First-principles data

A defect pair of substitutional Mg on the Al site and substitutional Ga on the Al site in w-aluminum nitride (charge 0, spin 1/2, about Cs symmetry, nucleus: Al with 4 N at 1.87 to 1.90 Å, 1.9 Å from the atom with the most spin, mean of 2 alike) was studied in hybrid DFT (HSE06) (remark: the isotropic part lacks core polarization), where its smallest-magnitude principal component of A(²⁷Al) equals -23.9 MHz, its principal ²⁷Al hyperfine coupling of second-largest magnitude equals -26.5 MHz and its principal ²⁷Al hyperfine coupling of largest magnitude equals -27.5 MHz.
Within hybrid DFT (HSE06), a defect pair of substitutional Si on the Al site and substitutional C on the Al site in alpha-alumina (R-3c) (charge +1, spin 1/2, about C3 symmetry, nucleus: Al with 6 O at 1.84 to 1.97 Å, 2.84 Å from the atom with the most spin, mean of 3 alike) (remark: the isotropic part lacks core polarization) is found to have a smallest-magnitude principal component of A(²⁷Al) of 1.54 MHz, a principal ²⁷Al hyperfine coupling of second-largest magnitude of 1.63 MHz and a principal ²⁷Al hyperfine coupling of largest magnitude of 4.47 MHz.